rev-vdW-DF2 run on Nb₂Mo₂SSe₇ (P3m1) finished: lattice parameter along the a axis = 3.361 Å, lattice parameter c = 25.63 Å
revPBE run on IrCoSi₂ (P2₁), (100) face, t_film = 4.6 Å (remark: doubtful: it includes the strain energy of another functional's geometry) finished: surface formation energy = 1.6 J/m²
HSE06@PBE run on tetragonal LaOCl (P4/nmm), (100) surface, 4.1 Å film finished: VBM depth below vacuum = 8.0 eV
PBEsol run on ordered Mo₀.₅W₀.₅O₃ (P1̄) finished: atomic volume = 13 Å3/atom